Crystal  Space group  System  Theory  net magnetic moment μ [μB per atom]  experimental value
fcc Fe  Fm-3m  -  GGA-PBE  2.67  Fe (fcc, Fm-3m): saturation moment per atom = 2.5 μB (film, metastable fcc, epitaxial, high-spin, lattice constant 3.65 A)
CoCu  I41/amd  -  GGA-PBEsol  0.82  -
CaMnSSe  Cm  under uniaxial strain of +1.6% in the [100] direction  GGA-PBEsol  0.00  -
NbReS2Se2  P-6m2  -  rev-vdW-DF2  0.05  -
cubic Mn3Ga  Fm-3m  collinear AFM, moments changing sign from one (110) plane to the next  DFT-LDA  0.00  Mn3Ga (cubic D0_3, Fm-3m): saturation moment per atom = 0.133 μB (film, 300 K, on V-buffered MgO, possible atomic disorder)
FePtPdNi  Pmmm  +1.2% biaxial strain in the (010) plane  GGA-PBE  1.18  -
cubic perovskite KNiF3  Pm-3m  +1.5% biaxial strain parallel to (001)  vdW-DF-cx  0.00  -
W3VS5Se3  P3m1  -  DFT-LDA  0.05  -